We ran r2SCAN+rVV10 on a loss peak (mostly the O-H stretch of OH bonded to Ta; the lower in wavenumber of 2 such) in the infrared difference spectrum (after less before, reacting groups only, field normal to the surface, 20 cm-1 line width) of the step Ta-O-H* + HfCl4 → Ta-O-HfCl3* + HCl (earlier: TaCl5 binds at O-H and loses Cl as HCl, then H2O replaces the grafted group's Cl with OH, releasing HCl (four times)) on α-cristobalite SiO₂(101) surface with 4.9 single silanol groups per nm² (1.6 nm² cell) (remark: such values missed their lab check in r2SCAN+rVV10; the product may have lower forms) and found that its harmonic wavenumber is 3801 cm-1.